At the r2SCAN level, Ba2MgUO6 [Fm-3m] shows an ion-clamped dielectric constant (r²SCAN) of 4.07.